Computed values

formula; space group; system; functional; mean atomic volume [Å^3/atom]
Ag₂InAlSe₄; No. 7; -; r2SCAN+rVV10; 25.9
BaCoSi₂O₆; No. 139; -; r2SCAN+rVV10; 13.5
Rb₂LiLu(BO₃)₂; No. 164; -; HSE06; 13.2
Ti₃S₂Br₆; No. 164; nonmagnetic calculation; r2SCAN+rVV10; 24.2